First-principles data

| crystal | symmetry | system | theory | remark | result |
|---|---|---|---|---|---|
| ScInWO6 | P-31c | - | vdW-DF3-opt1 | - | volume per atom 11.9 Å^3/atom |
| Au2AgSn intermetallic | P4/mmm | - | DFT (r2SCAN) | - | average DOS within approximately ±0.2 eV of the Fermi level 0.269 states/eV per atom; mean magnitude of the group velocity on the Fermi surface 10.41 10⁵ m/s |
| Al2B3As3Sb2 | Imm2 | at 16 GPa | DFT (r2SCAN) | - | volume per atom 16.6 Å^3/atom |
| GeSc2Se4 | R3m | - | DFT (LDA) | doubtful: the gap is so narrow that the bands may be crossed or inverted | calculated minimum direct band gap 0.719 eV |
| In2SeI4 | I4/mmm | - | hybrid DFT (HSE06) | - | volume per atom 42.5 Å^3/atom |
| Rb3YCl6 (rubidium yttrium chloride) | R-3 | - | HSE03 | - | lowest ω_opt(Γ) (< 0 if imaginary) 47.04 cm⁻¹ |
| MgZr4Ag intermetallic | P4/mmm | - | DFT (r2SCAN) | doubtful | electron-phonon coupling strength λ 0.724 |
| Ge5SSe3Te | R3m | - | hybrid DFT (HSE06) | - | volume per atom 23.6 Å^3/atom |
| GeSi2 | I-4m2 | -2.4% uniaxial strain along [001] | PET-OMAD-S (machine-learned potential) | - | E_strain 3.277 meV atom⁻¹; uniaxial stress (tension positive) -2.035 GPa |
| MoSi2-type Au2Al | I4/mmm | +1% biaxial strain in the (001) plane, other dimensions held | PBEsol+SOC | without LO-TO splitting | highest Γ-point phonon frequency 187 cm⁻¹ |
| CdHgZn3S5 (cadmium mercury zinc sulfide) | R3m | - | PET-OMat-S+D3(BJ) (machine-learned potential) | - | lowest ω_opt(Γ) (< 0 if imaginary) 27.18 cm⁻¹ |
| CaPbMo2O8 | I-4 | - | DFT (r2SCAN) | doubtful: it includes the strain energy of another functional's geometry | ΔHf -2.42 eV per atom |